First-principles data

Zr6FeGa2 in P-62m | DFT (r2SCAN) | ΔE_f: -0.35 eV/atom
orthorhombic magnesium gallium fluoride MgGaF5 in No. 20 | r²SCAN0 | calculated band gap E_g: 9.93 eV
(310) cubic Hf3N4 surface | DFT (r2SCAN) | specific surface energy: 2.29 J m⁻²
Co2NbGa in Fm-3m | r²SCAN+DMFT at 600 K with a fixed double counting, paramagnetic, with an assumed rate for phonons | ρ(T = 600 K) calculated within DMFT: 143.4 micro-ohm cm
orthorhombic yttrium germanide YGe3 in No. 63 | r²SCAN, for the best-conducting or the mean polarisation | lowest plasmon excitation energy (polarization-averaged or polarized along the best-conducting direction): 16.12 eV
monoclinic titanium tin oxide TiSn9O20 in No. 12 | r²SCAN, harmonic | phonon cutoff frequency from r2SCAN: 774 1/cm | r2SCAN frequency of the softest cell-doubling mode (imaginary shown as negative): 60 1/cm | upper edge divided by lower edge of the lowest-frequency gap in the r2SCAN phonon spectrum (set to 1 without a gap): 1.06 | volumetric heat capacity at 298 K in the harmonic approximation (r2SCAN): 2.567 MJ/(m³·K)
hexagonal Na-Mg-Tl compound Na2MgTl in No. 194 | DFT (r2SCAN) | net magnetic moment μ: 0.10 μB/atom
CsNiAsO4 in R-3, (0001) surface | r²SCAN+U | ionization potential: 3.92 eV